Task: estimate the DFT (r2SCAN) result for Ta5Au [Cmmm, #65].
Answer: shear modulus G 67.3 GPa, Young's modulus 182 GPa, Poisson's ratio ν 0.35, ρ 17.2 g/cm3, bulk modulus −V(∂P/∂V) 207 GPa and universal anisotropy index A^U 0.41